r²SCAN+rVV10 run on H/Si(110) (H-capped everywhere but the reacting site), band of the bend of SiH bonded to three Si (6 modes per cell) at the reacting site before the step SiH2Cl* → SiH* + HCl(g) (at two bonded surface atoms (Si-SiH2Cl and Si-H)), cell area 1.3 nm² finished: position of the band's lowest-lying mode in the harmonic approximation = 609 cm^-1, harmonic wavenumber of the highest mode in the band = 646 cm^-1